a free pair of neutral osmium and iridium atoms (energies in the center-of-mass system, collision at zero impact parameter, lowest state found) was studied in scalar-relativistic MP2 (remark: not checked against measurements; lacks spin-orbit coupling, which matters here), where its distance of closest approach at 30 eV equals 1.428 Å and its distance of closest approach at 100 eV equals 1.216 Å.
an isolated pair of neutral Os and Tl atoms (lowest electronic state found, head-on collision, by centre-of-mass energy) was studied in scalar-relativistic Hartree-Fock (remark: not checked against measurements), where its distance of closest approach at 300 eV equals 1.038 Å, its distance of closest approach at 1000 eV equals 0.789 Å and its distance of closest approach at 3000 eV equals 0.594 Å.
a free pair of neutral tantalum and mercury atoms (energies in the center-of-mass system, collision at zero impact parameter, lowest state found) was studied in scalar-relativistic PBE0 (remark: not checked against measurements; lacks spin-orbit coupling, which matters here), where its distance of closest approach at 1 eV equals 2.306 Å, its distance of closest approach at 3 eV equals 2.096 Å, its distance of closest approach at 10 eV equals 1.823 Å, its distance of closest approach at 30 eV equals 1.552 Å and its distance of closest approach at 100 eV equals 1.260 Å.
Within scalar-relativistic ωB97M-V, an isolated pair of neutral Re and Tl atoms (lowest electronic state found, head-on collision, by centre-of-mass energy) (remark: not checked against measurements) is found to have a distance of closest approach at 300 eV of 1.031 Å, a distance of closest approach at 1000 eV of 0.785 Å and a distance of closest approach at 3000 eV of 0.592 Å.
an isolated pair of neutral La and Re atoms (lowest electronic state found, head-on collision, by centre-of-mass energy) was studied in scalar-relativistic PBE0 (remark: not checked against measurements), where its distance of closest approach at 1000 eV equals 0.761 Å and its distance of closest approach at 3000 eV equals 0.563 Å.